crystal  symmetry  case  theory  remark  Eg at the highest stress reached with r2SCAN [eV]
GaAs (gallium arsenide)  F4̄3m  [111] tensile test at a constant confining pressure of 4 GPa, other stresses relaxed, stress and strain measured from the hydrostatically compressed state  HSE06 on r²SCAN geometries  on a coarse k-mesh that may miss the band edges  0.00